Calculated properties

sinoite (disilicon dinitride oxide), Fe incorporated on the Si sublattice (FeSi), charge -1, spin 5/2, about C1 symmetry, nucleus: N with 2 Si at 1.67 to 1.68 Å and 1 Fe at 1.89 Å, 1.89 Å from the atom with the most spin by PBEsol on HSE06 geometries → ¹⁴N isotropic hyperfine coupling constant 3.65 MHz, b(¹⁴N) in A∥ = a + 2b -0.91 MHz, net unpaired spin inside the atomic Voronoi polyhedron 0.215 electrons
β-trisilicon tetranitride (P63/m), Pt incorporated on the Si sublattice (PtSi), charge +1, spin 1/2, about Cs symmetry, nucleus: N with 3 Si at 1.71 to 1.73 Å, 4.39 Å from the atom with the most spin by r²SCAN on HSE06 geometries (remark: in a test radical the isotropic part was over 25% off the all-electron value) → ¹⁴N isotropic hyperfine coupling constant 4.90 MHz, b(¹⁴N) in A∥ = a + 2b 1.68 MHz
wurtzite gallium mononitride, Li incorporated on the Ga sublattice (LiGa), charge -1, spin 1/2, about C3v symmetry, nucleus: N with 4 Ga at 1.95 to 1.96 Å, 2.98 Å from the atom with the most spin, mean of 3 alike by r²SCAN on HSE06 geometries (remark: in a test radical the isotropic part was over 25% off the all-electron value) → ¹⁴N isotropic hyperfine coupling constant 4.65 MHz, b(¹⁴N) in A∥ = a + 2b 2.71 MHz
wurtzite aluminium nitride, N-on-Al antisite (NAl), charge -1, spin 1/2, about Cs symmetry, nucleus: N with 4 Al at 1.80 to 2.22 Å, 2.7 Å from the atom with the most spin by HSE06 hybrid DFT → ¹⁴N isotropic hyperfine coupling constant 2.57 MHz, b(¹⁴N) in A∥ = a + 2b 1.45 MHz, quadrupolar coupling constant C_Q for nitrogen-14 -0.43 MHz, EFG asymmetry parameter η 0.18, net unpaired spin inside the atomic Voronoi polyhedron 0.023 electrons, integrated s spin density inside the atomic PAW sphere 0.001 electrons